LAK predicts that cubic CsSnBr3 (space group Pm-3m) (remark: doubtful: it includes the strain energy of another functional's geometry) has an E_form of -1.48 eV atom⁻¹.
PET-MAD-S 1.6 (machine-learned potential) gives SnZnCu2Se2S2 (space group P-4) (2:2 superlattice) an E_form of -0.54 eV atom⁻¹.